1. amorphous In-Zn-O with In:Zn = 2:1, O atom (bonded to 3 In; 3.12 Å from the defect) at two interstitial H from a split H2 (charge 0; as one H on metal and a hydroxyl; the metals nearest to either H are Zn at 1.6 Å, Zn at 2.4 Å, In at 2.5 Å, Zn at 2.6 Å and In at 2.7 Å): DFT-r2SCAN (remark: not checked against measurements; a learned potential made the glass; with the core hole its sign may differ) initial-state contribution to the O 1s binding energy shift from the average over O atoms in the defect-free film -0.13 eV, initial-state oxygen 1s core-electron binding energy minus that of the same atom without the defect -0.09 eV
2. amorphous Ga-Zn-O with Ga:Zn = 2:1, O atom (bonded to 2 Ga and 1 Zn; 2.77 Å from the defect) at interstitial H (charge -1; as a hydroxyl; nearest metals Ga at 2.4 Å, Zn at 2.7 Å, Ga at 2.8 Å, Ga at 3.0 Å and Ga at 3.0 Å): DFT-r2SCAN (remark: not checked against measurements; a learned potential made the glass; metals trap two of the electrons; without the cell's charged background, about 0.2 eV higher per unit of positive charge; with the core hole its sign may differ) initial-state contribution to the O 1s binding energy shift from the average over O atoms in the defect-free film -0.24 eV, initial-state oxygen 1s core-electron binding energy minus that of the same atom without the defect -0.09 eV
3. amorphous Ga-Zn oxide (Ga:Zn = 5:1), O atom (bonded to 2 Ga and 1 Zn; 3.58 Å from the defect) at interstitial H (charge +1; as a hydroxyl; nearest metals Ga at 2.3 Å, Ga at 2.8 Å, Ga at 2.9 Å, Zn at 2.9 Å and Ga at 3.1 Å): DFT-r2SCAN (remark: not checked against measurements; a learned potential made the glass; without the cell's charged background, about 0.2 eV higher per unit of positive charge; with the core hole its sign may differ) initial-state contribution to the O 1s binding energy shift from the average over O atoms in the defect-free film 0.16 eV, initial-state oxygen 1s core-electron binding energy minus that of the same atom without the defect 0.24 eV
4. amorphous In-Ga-Zn oxide (In:Ga:Zn = 2:3:1), O atom (bonded to 2 In and 2 Ga; to 1 In and 2 Ga without the defect; 2.94 Å from the defect) at an O vacancy holding one H (charge +1; as H on metal; the missing O was bonded to 1 In, 2 Ga and 1 Zn; nearest metals Ga at 1.8 Å, Zn at 2.2 Å, In at 2.4 Å, Ga at 3.1 Å and Zn at 3.5 Å): DFT-r2SCAN (remark: not checked against measurements; a learned potential made the glass; includes a lasting rearrangement of the glass; without the cell's charged background, about 0.2 eV higher per unit of positive charge; with the core hole its sign may differ) initial-state contribution to the O 1s binding energy shift from the average over O atoms in the defect-free film 0.55 eV, initial-state oxygen 1s core-electron binding energy minus that of the same atom without the defect 0.28 eV